DFT results

4-atom Sn cluster on the hydroxylated α-Al₂O₃(0001) surface (bridging OH density 15.3 nm⁻²), most stable horizontal arrangement; r2SCAN+rVV10 (remark: the flat form isn't level); minimum Sn-Sn interatomic distance in the cluster: 2.76 Å; distance to the nearest surface O atom: 2.42 Å; cluster charge by Bader (QTAIM) partitioning: 0.09 e; Σm_Hirshfeld over the cluster atoms (spin only): 0.0 μ_B; cluster adhesion energy referenced to the unrelaxed gas-phase cluster in its supported shape (positive means bound): 1.43 eV